Calculated properties

Q: What does HSE06+D3(BJ) give for C₂H₄O₂SSe (Pc, monoclinic) (external pressure of 1.5 GPa) (remark: without LO-TO splitting)?
A: The highest zone-center phonon frequency is 3238 cm⁻¹.

Task: estimate the DFT (LDA) result for PdNiCuSn (Pmmm, orthorhombic) (shear strain of +1.2% between the [001] and [010] directions) (remark: without LO-TO splitting).
Answer: highest zone-center phonon frequency 242 cm⁻¹

Q: What does PET-MAD-S 1.6 (machine-learned potential) give for CsNa₂PO₄ (I4̄2m, tetragonal) (remark: without LO-TO splitting)?
A: The highest zone-center phonon frequency is 966 cm⁻¹.

Q: What does DFT-PBEsol give for Zn2Cd3SSe4 (Imm2) (remark: without LO-TO splitting)?
A: The highest zone-center phonon frequency is 286 cm⁻¹.

Task: estimate the EAM (force field) result for PtAg6 (I4/mmm) (remark: without LO-TO splitting).
Answer: highest zone-center phonon frequency 174 cm⁻¹

Q: What does DFT-r2SCAN give for Li6UO6 (R-3m) (+1% uniaxial strain along [1-100]) (remark: without LO-TO splitting)?
A: The highest zone-center phonon frequency is 718 cm⁻¹.

Q: What does r2SCAN+D4 give for CsRbBrI (P4/mmm) (-3% uniaxial strain along [100]) (remark: without LO-TO splitting)?
A: The highest zone-center phonon frequency is 92 cm⁻¹.

Task: estimate the PET-OMat-S (machine-learned potential) result for KGeBi (P6₃mc, hexagonal) (remark: without LO-TO splitting).
Answer: highest zone-center phonon frequency 177 cm⁻¹

Task: estimate the DFT-HSE06 result for Ti₃Ag₂Al (P4/mmm, tetragonal) (remark: without LO-TO splitting).
Answer: highest zone-center phonon frequency 318 cm⁻¹

Q: What does PET-OMAD-S (machine-learned potential) give for La4PtSe3 (Cmmm) (remark: without LO-TO splitting)?
A: The highest zone-center phonon frequency is 168 cm⁻¹.

Q: What does WC give for YAgCuIn (F4̄3m, cubic) (remark: without LO-TO splitting)?
A: The highest zone-center phonon frequency is 180 cm⁻¹.

Q: What does PET-OMAD-S (machine-learned potential) give for Ta₆HgAu (P4/mmm, tetragonal) (remark: without LO-TO splitting)?
A: The highest zone-center phonon frequency is 180 cm⁻¹.